DFT results

## Li7MnTa8O24 (space group C2/m)
DFT (r2SCAN) results
volume: 11.1 Å3/atom

## LaTiSbO6 (space group P312)
DFT (r2SCAN) results
shear modulus: 57 GPa
elastic modulus: 150 GPa

## SrV10O15 (space group Cmce)
DFT (r2SCAN) results
remark: the magnetic order is undecided
largest local moment: 1.56 μ_B
saturation magnetic polarisation Js: 0.17 T
energy gain of the FM state over the most stable alternative spin configuration: -87 meV per magnetic atom

## sodium iridate (Na2IrO3) (space group C2/m)
DFT (r2SCAN) results
remark: the magnetic order is undecided
magnetic moment: 0.00 μB per atom

## Sc2Hf3N4 (space group C2/m), (010) surface
DFT (r2SCAN) results
surface energy γ: 1.56 J m⁻²

## MnIn3Al8Sb12 (space group P1)
r2SCAN+rVV10 results
shear modulus: 21 GPa
elastic modulus: 56 GPa

## chalcopyrite zinc germanium phosphide
DFT (r2SCAN) results
hydrogenic donor binding energy: 37.8 meV
donor Bohr radius: 15.4 Å
total (electronic + ionic) dielectric constant ε0 for screening of a point charge: 12.2

## Zr2InN (space group P63/mmc)
DFT (LDA) results
shear modulus: 89 GPa
elastic modulus: 223 GPa

## Ba6WMo3O18 (space group R3)
hybrid DFT (HSE06) results
magnetic moment: 0.00 μB per atom

## Y2N (space group P-3m1), spin-paired calculation
r2SCAN+D4 results
density ρ: 5.03 g cm⁻³
DOS at the Fermi level: 1.041 per eV per atom

## HfCd7Sb16 (space group I222), (112) face
r2SCAN+rVV10 results
surface energy γ: 0.49 J m⁻²

## NiIrGe2 (space group P21/m)
DFT (r2SCAN) results
enthalpy of formation: -0.33 eV atom⁻¹